Computed values

DFT (PBEsol) gives L21 Cu2MnAl a mean spin polarisation of a current that phonons alone scatter of 58 %, a largest spin polarisation along any direction of a current that phonons alone scatter of 58 %, a size of the mean spin polarisation of a current that phonons alone scatter of 58 % and a phonon-limited resistivity at 300 K along the best direction of 6.43 μΩ cm.
DFT (PBEsol) predicts that D03 triiron silicide has a mean spin polarisation of a current that phonons alone scatter of 11 %, a largest spin polarisation along any direction of a current that phonons alone scatter of 11 % and a size of the mean spin polarisation of a current that phonons alone scatter of 11 %.
DFT (PBEsol) gives Heusler Rh2MnSn in No. 225 a mean spin polarisation of a current that phonons alone scatter of 50 %, a largest spin polarisation along any direction of a current that phonons alone scatter of 50 %, a size of the mean spin polarisation of a current that phonons alone scatter of 50 % and a phonon-limited resistivity at 300 K along the best direction of 14.16 μΩ cm.
DFT (PBEsol) gives LuMn3B2 in No. 191 a mean spin polarisation of a current that phonons alone scatter of 7 %, a largest spin polarisation along any direction of a current that phonons alone scatter of 45 %, a size of the mean spin polarisation of a current that phonons alone scatter of 7 % and a phonon-limited resistivity at 300 K along the best direction of 18.82 μΩ cm.